Calculated properties

threefold-coordinated Ge with two Si and one Ge neighbours and an unpaired dangling bond, near SiO2 on relaxed Si0.25Ge0.75(001), 1.4 Å into the Si0.25Ge0.75 from interface 1, total charge 0, reaction: Ge• + HCl → Ge-Cl + H / r²SCAN+rVV10 (remark: one path at one site in one model; the released atom ends up bonded, not free; not checked against measurements) / energy of the initial state with respect to the neutral dangling bond plus free HCl: 0.27 eV / transition-state energy relative to the isolated neutral dangling bond and gas-phase HCl: 1.17 eV / FS energy referenced to the separated reactants, neutral dangling bond and gas-phase HCl: 0.10 eV